{"formula": "Al3Ir (0001)", "sg": "P63/mmc, #194", "case": "thickness t = 11.6 Å", "xc": "rMS-RPBEl", "workfunction [eV]": 3.66}
{"formula": "Sn3Ag8 (100)", "sg": "C2/m, #12", "case": "thickness t = 13.6 Å", "xc": "PBEsol", "workfunction [eV]": 4.31}
{"formula": "TaSe4 (110)", "sg": "P4/mcc, #124", "case": "thickness t = 8.3 Å", "xc": "HSE06", "workfunction [eV]": 4.06}
{"formula": "RuV8 (110)", "sg": "I4/mmm, #139", "case": "thickness t = 12.6 Å", "xc": "PBEsol", "workfunction [eV]": 4.86}
{"formula": "Nb2Te3 (010)", "sg": "P21/m, #11", "case": "thickness t = 8.9 Å", "xc": "PBEsol", "workfunction [eV]": 4.60}
{"formula": "FeYGe (100)", "sg": "I4/mmm, #139", "case": "thickness t = 6.0 Å", "xc": "r²SCAN", "remark": "doubtful", "workfunction [eV]": 3.61}
{"formula": "Pd3Rh (100)", "sg": "I4/mmm, #139", "case": "thickness t = 3.9 Å", "xc": "LDA", "workfunction [eV]": 5.34}
{"formula": "GaAl2C", "sg": "P63/mmc", "case": "(10-10) surface, 10.6 Å film", "xc": "HSE06", "workfunction [eV]": 4.11}
{"formula": "Hf2Pd3Ag", "sg": "P4mm", "case": "(110) surface, 9.7 Å film", "xc": "mTASK", "workfunction [eV]": 3.70}
{"formula": "Sc3Zn4Al2", "sg": "C2/m", "case": "(010) surface, 8.6 Å film", "xc": "HSE06", "workfunction [eV]": 4.23}
{"formula": "Ni3Sr2 (10-10)", "sg": "P-3m1, #164", "case": "thickness t = 7.0 Å", "xc": "r2SCAN+rVV10", "workfunction [eV]": 2.90}
{"formula": "Ag3Mg", "case": "slab cut parallel to the (0001) plane, thickness ~7 Å, Cd replacing the outermost Ag atoms", "xc": "HSE06", "remark": "doubtful", "workfunction [eV]": 4.10}
{"formula": "MnPSe4", "sg": "C2/m, #12", "case": "atomically thin sheet, 2-layer-thick film", "xc": "LDA", "workfunction [eV]": 5.41}
{"formula": "CoTa4Si (101)", "sg": "P4/mcc, #124", "case": "thickness t = 5.8 Å", "xc": "HSE06", "workfunction [eV]": 4.25}
{"formula": "Mo3Nb2Ti (110)", "sg": "P4/mmm, #123", "case": "thickness t = 9.0 Å", "xc": "r2SCAN+SOC", "workfunction [eV]": 4.52}
{"formula": "ZnNiBa2 (11-20)", "sg": "R3m, #160", "case": "thickness t = 8.7 Å", "xc": "HSE06", "workfunction [eV]": 2.45}
{"formula": "Cu2CaAs2 (100)", "sg": "P4/nmm, #129", "case": "thickness t = 6.2 Å", "xc": "HSEsol", "workfunction [eV]": 4.63}
{"formula": "NbMoS2Se2", "sg": "Cm", "case": "sheet, 2 layers", "xc": "rVV10", "remark": "doubtful", "workfunction [eV]": 5.65}
{"formula": "perovskite FeYO3 (001)", "case": "thickness t = 5.1 Å", "xc": "PBEsol", "workfunction [eV]": 4.44}
{"formula": "TaZr2Si2 (100)", "sg": "P4/mbm, #127", "case": "thickness t = 17.1 Å", "xc": "PBEsol", "workfunction [eV]": 3.80}
{"formula": "Al3Au2IrHf3 (10-10)", "sg": "P-62m, #189", "case": "thickness t = 5.8 Å", "xc": "r2SCAN+SOC", "workfunction [eV]": 3.59}
{"formula": "AlHfC2 (110)", "sg": "P4/mmm, #123", "case": "thickness t = 11.3 Å", "xc": "PBEsol", "workfunction [eV]": 4.29}
{"formula": "Pd2GeSi", "sg": "P21", "case": "(100) surface, 14.8 Å film", "xc": "HSE06", "workfunction [eV]": 4.61}
{"formula": "half-Heusler RhHfAs (110)", "case": "thickness t = 6.4 Å", "xc": "GAM", "workfunction [eV]": 4.02}
{"formula": "TiPt2", "sg": "Immm", "case": "(010) surface, 5.7 Å film", "xc": "PBEsol", "workfunction [eV]": 4.49}
{"formula": "RhRu5 (10-10)", "sg": "R32, #155", "case": "thickness t = 5.4 Å", "xc": "vdW-DF-C09", "workfunction [eV]": 4.49}
{"formula": "GaPt2Zr2 (010)", "sg": "C2/c, #15", "case": "thickness t = 11.2 Å", "xc": "r²SCAN", "workfunction [eV]": 3.76}
{"formula": "Hf5TaC6", "sg": "C2/m", "case": "(010) surface, 4.9 Å film", "xc": "HSE06", "workfunction [eV]": 3.48}
{"formula": "Ti3Se", "sg": "Cmcm", "case": "(010) surface, 14.1 Å film", "xc": "HSE06", "workfunction [eV]": 3.66}
{"formula": "GaZnAu2Sr (100)", "sg": "I-4m2, #119", "case": "thickness t = 8.6 Å", "xc": "r²SCAN", "workfunction [eV]": 3.56}
{"formula": "Zn5Pd (010)", "sg": "Amm2, #38", "case": "thickness t = 4.2 Å", "xc": "HSE06", "workfunction [eV]": 4.06}
{"formula": "Co2YSi2 (100)", "sg": "I4/mmm, #139", "case": "thickness t = 7.7 Å", "xc": "PBEsol", "workfunction [eV]": 4.30}